Computed values

[RPBE ΔSCF on r2SCAN+rVV10 geometries] clean Mo(110), surface Mo atom (bonded to 10 Mo, and to 2 O and Ru of the adsorbate; level with the adsorbate-free surface's top heavy atom) beside intact adsorbed Ru(acac)3, coverage 0.65 per nm² (remark: its lab check passed, but had no case like this; partly dissociated, with a bond stretched by over 18%; at best metastable, as a reacted form is lower): BE(Mo 3d5/2) relative to the Fermi edge with single-line experimental calibration = 228.09 eV, molybdenum 3d5/2 core-electron binding energy shift (ΔCEBE) from the same level in the substrate = 0.20 eV